Computed values

- aqueous half-reaction [Cu(CH3O3S)(H2O)5]⁺ + e⁻ ⇌ [Cu(CH3O3S)(H2O)3] + 2 H2O, ligand, in any protonation state: methanesulfonate: r2SCAN-D4/SMD//B3LYP-D4 with 12 explicit outer waters (remark: the method's mean absolute error on like measurements is 0.30 V) standard redox potential (vs. SHE) -0.08 V